Simulation summary

PBEsol run on ZrTi₇Si₈ (Pmmm, #47) finished: energy of formation = -0.6 eV per atom
PBE+U run on Be₂CrO₄ (Pbam, #55) finished: volume = 9 Å³ per atom